1. Br4H4N2Se4 in P-1: r²SCAN volume 23.2 Å³ per atom
2. BiGdO6Sr2 in P2_1/c: r²SCAN density 7.00 g/cm³, cohesive energy 5.32 eV/atom
3. Ca2Pt2Zn in Fdd2: r²SCAN volume 21.1 Å³ per atom
4. KMnF4 in C2/m: r2SCAN+U+rVV10 density 3.22 g/cm³
5. AgAsK2Se4 in I-42m: an optimally tuned hybrid (PBE-based, with a spin-orbit correction) computed excess of the least direct gap over the band gap, by the optimally tuned hybrid 0.02 eV
6. Ba3Cl3CsSn in Pm-3m: HSEsol density 4.23 g/cm³, energy above competing phases 64 meV/atom
7. ClIrTh in P-3m1: r2SCAN+rVV10 computed band gap 0.89 eV
8. TbRhSn2 in Cmcm: GGA-PBE formation energy -0.71 eV per atom
9. Gd2Pt17 in R-3m: GGA-PBE volume 18.0 Å³ per atom
10. AuF6Fe in R-3: r2SCAN+U volume 13.4 Å³ per atom
11. titanium tetrafluoride in I4/mmm: r2SCAN+rVV10 formation energy -3.61 eV per atom [expt.: TiF4 (Pnma): formation enthalpy -393.6 kcal/mol (298 K)]
12. Rb4TiRuO6 in Amm2: r2SCAN+U magnetisation 0.00 T, lead of parallel spins over the best other order -14 meV per magnetic atom
13. Bi2MgRb2Sr in Pmc2_1: HSE computed band gap 0.54 eV
14. NiGaSi in I4/mmm: r²SCAN volume 13.9 Å³ per atom
15. B5BeGdW2 in P6_3/mmc: r²SCAN (remark: the magnetic order is undecided) net magnetic moment 0.00 μB per atom
16. BRh3Ta in Pm-3m: r²SCAN net magnetic moment 0.00 μB per atom
17. B3NbV in Cmcm: r²SCAN volume 9.2 Å³ per atom
18. Mg3S2Te in Cmc2_1: r2SCAN+rVV10 net magnetic moment 0.00 μB per atom
19. Cl6Cs2PbPd in Fm-3m: r2SCANh computed least direct gap 1.59 eV, density 4.33 g/cm³
20. Mn4NaO8 in I4/m: r²SCAN density 4.55 g/cm³, cohesive energy 4.87 eV/atom, states at Fermi level 0.27 per eV per atom
21. Ba2MnO6Te in Fm-3m: GGA-PBE computed band gap 0.00 eV
22. Li5Ni2SbO8 in C2/m: r2SCAN+U density 4.73 g/cm³, energy above competing phases 28 meV/atom
23. Ca2Cl2FeO3 in C2/m: r2SCAN+U density 2.93 g/cm³, energy above competing phases 137 meV/atom
24. K2SnO2F2 in I4/mmm: r2SCAN+rVV10 density 4.12 g/cm³, energy above competing phases 72 meV/atom, cohesive energy 4.29 eV/atom